formula & case & functional & remark & Q$_B$(Y) [e] & net spin magnetization [Bohr magnetons] \\
\hline
an extra Y atom in amorphous silicon oxycarbide with 9% C and no H & charge +3, mean over cells' lowest sites & r²SCAN & the glass is a bond-switching model & 2.35 & 0.0 \\